- single Cu adatom on Mn-substituted Al(111) (Mn in 1/4 of the top layer): DFT-PBEsol (remark: the same calculation in r2SCAN+rVV10 missed its lab check on metal adatoms; the added element's arrangement is assumed; one such structure, met by chance) atomic adsorption energy with respect to the isolated atom, once incorporated into or reconstructing the surface -4.040 eV
- isolated Bi_ad on Cl:Si(100)-(2×1) (one Si–Cl bond per dimer atom): r²SCAN+rVV10 (remark: this method missed its lab check on metal adatoms; one such structure, met by chance) atomic adsorption energy with respect to the isolated atom, once incorporated into or reconstructing the surface -1.151 eV
- adsorbed C monomer on ML 1T-PtSe2: r²SCAN+rVV10 (remark: not checked against measurements; one such structure, met by chance) atomic adsorption energy with respect to the isolated atom, once incorporated into or reconstructing the surface -4.412 eV
- single Ti adatom at a square-microfacet (A-type) step on the Au(111) surface: r²SCAN+rVV10 (remark: this method missed its lab check on metal adatoms; one such structure, met by chance) atomic adsorption energy with respect to the isolated atom, once incorporated into or reconstructing the surface -5.244 eV